Hf–O bond cleavage in Hf(OH)3-OHf(OH)3 (a cluster model of HfO2) by H2SO4 in aqueous solution, 3 further explicit waters, etchant at 1 mol/L, its parts already together, a path on which the metal first binds the new group by ωB97M-V/SMD//B3LYP-D4 (remark: this method missed its lab check; the metal has fewer neighbors than in many solids, so may react far more easily than its film; the metal may hold too few waters; ωB97M-V's barriers on metals are below measured ones; forms with a further bridge, which can be much lower, were left out) -> gas-phase electronic energy term in the Gibbs free energy barrier ΔG‡ at 25 °C 101.8 kJ/mol, solvation part of ΔG_act (continuum model, T = 25 °C) -43.4 kJ/mol, ΔZPE term of the free-energy barrier ΔG‡ at 25 °C -1.2 kJ/mol, thermal enthalpy term ΔH‡_therm of the Gibbs energy of activation at 25 °C -1.5 kJ/mol, entropic barrier −TΔS‡ at 25 °C 2.7 kJ/mol